Compound & Symmetry & System & Theory & Lowest Γ-point phonon frequency excluding acoustic modes (imaginary reported as negative) [1/cm] \\
\hline
IrCoNi₂Si₈ & Cm & - & SevenNet-0 (machine-learned potential) & 26.78 \\
alpha-Ti & P63/mmc & +2.25% uniaxial strain along [0001], other dimensions held & DFT (PBEsol) & 125.6 \\